Na4HgPu3S8 in #166 | r2SCAN | Pu magnetic moment: 4.51 μ_B